DFT results

r2SCAN gives GdYbON (R3m) (remark: the magnetic order is undecided) a net magnetization of 1.73 μ_B/atom.

PBEsol gives RaBa3Ta2O9 (P321) a net magnetization of 0.00 μ_B/atom.

r2SCAN predicts that Nb3Mn3C (I41md) has a net magnetization of 0.32 μ_B/atom.

r2SCAN predicts that TiTaO4 (P2/c) (remark: the magnetic order is undecided) has a net magnetization of 0.17 μ_B/atom.

r2SCAN predicts that aluminum selenide (Cc) has a net magnetization of 0.00 μ_B/atom.

r2SCAN gives CaBeO2 (Pna21) a net magnetization of 0.00 μ_B/atom.

r2SCAN+U predicts that Sr2NiScO6 (Fm-3m) has a net magnetization of 0.10 μ_B/atom.

r2SCAN predicts that VMo2Re (Immm) has a net magnetization of 0.00 μ_B/atom.

PBE predicts that Zr6B2S7 (P-31m) has a net magnetization of 0.00 μ_B/atom.

r2SCAN+rVV10 predicts that Ba2VSeS4 (C2/m) has a net magnetization of 0.00 μ_B/atom.

r2SCAN+U gives FeVO3 (Cc) a net magnetization of 0.00 μ_B/atom. In experiments on FeVO3 (phase not stated), the saturation moment per atom is 0.03 μB (4.2 K, at 11 kG, weak net moment, vibrating coil magnetometer).

HSE06 gives Sr2NbMoO6 (I4/m) a net magnetization of 0.00 μ_B/atom.

r2SCAN predicts that Zr2RuCu (Fm-3m) has a net magnetization of 0.00 μ_B/atom.

r2SCAN predicts that Na2Ca2Ta3O10 (I4/mmm) has a net magnetization of 0.00 μ_B/atom.

r2SCAN predicts that Cu3BO3 (R32) has a net magnetization of 0.00 μ_B/atom.

PBE predicts that α-germanium telluride has a net magnetization of 0.00 μ_B/atom.

PBE gives MnFePt2 (P4/mmm) a net magnetization of 0.89 μ_B/atom.

PBE predicts that titanium dioxide (Im-3m) has a net magnetization of 0.00 μ_B/atom.

r2SCAN predicts that magnesium carbonate (Pnma) has a net magnetization of 0.00 μ_B/atom.

r2SCAN+rVV10 predicts that ScCoC2 (P4/nmm) has a net magnetization of 0.00 μ_B/atom.

r2SCAN+U predicts that TlCrCl3 (P3121) has a net magnetization of 0.80 μ_B/atom.

r2SCAN+rVV10 predicts that Ba2Sb (I4/mmm) has a net magnetization of 0.00 μ_B/atom.

r2SCAN+U gives Ba3Fe2O8 (C2/m) a net magnetization of 0.00 μ_B/atom.

r2SCAN+U+rVV10 predicts that Be3Cr2F12 (R-3) has a net magnetization of 0.18 μ_B/atom.